Calculated properties

## CdMg₂Se₃ in Cc, holes
HSE06 with spin–orbit coupling results
Seebeck coefficient S at T = 600 K and doping concentration 1e+18 cm⁻³: 668 uV/K
Seebeck coefficient S at T = 600 K and doping concentration 1e+19 cm⁻³: 470 uV/K
Seebeck coefficient S at T = 600 K and doping concentration 1e+20 cm⁻³: 277 uV/K
Seebeck coefficient S at T = 600 K and doping concentration 1e+21 cm⁻³: 111 uV/K